crystal	space group	case	functional	result
tetragonal intermetallic PtCu$_2$Au	No. 123	-	r2SCAN	bare conduction-electron plasma energy E$_p$ 6.92 eV; minimum Drude plasma frequency over polarization directions 6.82 eV; Q$_{LSP}$ (−ε′/ε″) at 633 nm 0.47; solar absorptance at zero transmittance 31 %; daylight transmittance of a 10 nm film 25 %; spectral width of the hyperbolic regime 0.00 eV
Bi4MnSe7	Cm	-	r²SCAN+rVV10	VBM-referenced center of mass of the occupied Se 4p partial DOS -2.54 eV
monoclinic Ca$_3$Mn$_2$O$_{14}$Si$_4$	No. 15	-	r²SCAN+U	11 component of the elastic stiffness tensor in Voigt notation 144 GPa; 12 component of the elastic stiffness tensor in Voigt notation 63.5 GPa; 13 component of the elastic stiffness tensor in Voigt notation 65.4 GPa; 22 component of the elastic stiffness tensor in Voigt notation 168 GPa; 23 component of the elastic stiffness tensor in Voigt notation 65.8 GPa; 33 component of the elastic stiffness tensor in Voigt notation 195 GPa
triclinic bismuth iron tin oxide (BiFe$_2$SnO$_6$)	No. 1	-	r²SCAN+U	energy above the ground-state hull 85 meV atom⁻¹; D$_{calc}$ 7.23 g/cm3; spin-orbit-corrected formation energy per atom -1.543 eV atom⁻¹
orthorhombic cesium lithium vanadium telluride (Cs$_2$Li$_2$VTe$_4$)	No. 21	-	r²SCAN+rVV10	electric field gradient V$_{zz}$ at Cs -4.03 ×10²¹ V/m²; Cs quadrupolar asymmetry parameter η$_Q$ 0.75; magnitude of the Cs quadrupole coupling constant 0.335 MHz; frequency of the uppermost Cs NQR line 0.067 MHz; electric field gradient V$_{zz}$ at V 5.74 ×10²¹ V/m²; V quadrupolar asymmetry parameter η$_Q$ 0.11
hexagonal intermetallic EuCdPb	No. 186	Eu-151 Moessbauer spectrometry	r2SCAN	europium isomer shift referenced to EuF$_3$ -11.0 mm/s; Eu quadrupole coupling constant -0.18 mm/s; electric field gradient V$_{zz}$ at Eu -0.143 ×10²¹ V/m²; Eu quadrupolar asymmetry parameter η$_Q$ 0.00
Cs2RbNpF8	I-4m2	-	r2SCAN	electron effective mass m$_n$* (density of states) 20 m_e; conduction band effective density of states N$_c$ at 300 K 2.3e+21 cm^-3; energy distance to the next-lowest conduction band with the same spin orientation 0.34 eV; E$_{CBM}$(opposite spin) − E$_{CBM}$ 1.32 eV; density of states effective mass of holes 24 m_e; hole effective density of states (Nv) at 300 K 3e+21 cm^-3
La3Pd4As4	Immm	-	r2SCAN	CIE L* 72; a* 2; CIELAB b* (+ yellow, − blue) 5; metric chroma C*$_{ab}$ 6